Fe2P2O7(010) surface (P21/c), 9.8 Å thick film
functional: GAM
net magnetization: 0.7 Bohr magnetons per atom

CoRh (I41/amd)
functional: DFT-LDA
net magnetization: 0.6 Bohr magnetons per atom

MnCo4Ni4, (100) film, about 11 Å thick (on the ordered crystal's own axes), with Pt for the outermost Ni
functional: r2SCAN meta-GGA
net magnetization: 1.5 Bohr magnetons per atom

Mn2CaNP, film, in (100) orientation,, roughly 7 angstroms thick, using the ordered phase's crystallographic axes, outermost manganese atoms replaced by zinc
functional: HSE12s
net magnetization: 0.8 Bohr magnetons per atom

Al2RhNb, film, in (110) orientation,, roughly 8 angstroms thick, using the ordered phase's crystallographic axes, outermost aluminum atoms replaced by cobalt
functional: BLYP
net magnetization: 0.1 Bohr magnetons per atom

HfCo6Zn5, (010) film, about 12 Å thick ({110} on the underlying cubic axes), with In for the outermost Zn
functional: HSE06 hybrid DFT
remark: doubtful
net magnetization: 0.7 Bohr magnetons per atom

MnCu2GeTe4 (Fmm2)
functional: r2SCAN meta-GGA
net magnetization: 0.6 Bohr magnetons per atom

orthorhombic perovskite RuCaO3(001) surface, 7.9 Å thick film
functional: r2SCAN meta-GGA
net magnetization: 0.4 Bohr magnetons per atom

MnCoFe6Pt2Ni6 (Cm)
functional: HSE06 hybrid DFT
net magnetization: 1.9 Bohr magnetons per atom

Co3Si (Cmcm), (010) surface, 11.0 Å film
functional: HSE06 hybrid DFT
remark: doubtful: the cells may be in different spin or electronic states, so their differences needn't come from the stated change
net magnetization: 1.2 Bohr magnetons per atom

AlTiBr5Cl (P1)
functional: r2SCAN meta-GGA
net magnetization: 0.1 Bohr magnetons per atom

Ga3Co4Ta(100) surface (I4/mmm), 6.1 Å thick film
functional: r2SCAN+rVV10
net magnetization: 0.3 Bohr magnetons per atom